r²SCAN+U gives MgMn₅TiP₆O₂₄ [#1] a mean atomic volume of 12.4 Å3/atom.

r2SCAN predicts that GaIn₂Hf₃ [#63] has a mean atomic volume of 20.4 Å3/atom.

r²SCAN+U predicts that NbNi₂O₅ [#9] has a mean atomic volume of 10.6 Å3/atom.

r2SCAN gives VSc₂ON₂ [#11] (without spin polarization) a mean atomic volume of 10.3 Å3/atom.

r²SCAN+rVV10 gives Cu₃YSb₂ [#164] (without spin polarization) a mean atomic volume of 18.8 Å3/atom.

r2SCAN gives Nb₂TaO₈ [#2] a mean atomic volume of 13.4 Å3/atom.

r²SCAN+rVV10 gives Y₂SbO₅ [#2] a mean atomic volume of 13.6 Å3/atom.

r²SCAN+rVV10 gives RuHgCu₂Se₄ [#29] a mean atomic volume of 19.1 Å3/atom.